Calculated properties

formula  symmetry  case  theory  volume [Å³/atom]
FeCo3  Pmmm  -  PET-OMat-S (machine-learned potential)  11.1
Nb2Ta2CN3  No. 123  at 8 gigapascals  PET-OMat-S (machine-learned potential)  10.7
Ta5Zr2TiSi4  No. 35  [010] axis strained uniaxially by -1%  DFT (LDA)  15.9
VNbO4  Cmmm  +3% biaxial strain in the (001) plane  DFT-r2SCAN  11.5
AlIn3PAs3  Amm2  -  DFT-PBE  27.2
VTi3Si8  No. 21  under biaxial strain of +1% in the (001) plane  CHGNet 0.3.0 (machine-learned potential)  13.9
Ni6PtIrSi8  No. 6  under biaxial strain of -2.4% in the (001) plane  PET-OMat-S (machine-learned potential)  12.6
CaMgF4  P4/mmm  -1% biaxial strain in the (100) plane  PET-OMat-S (machine-learned potential)  12.1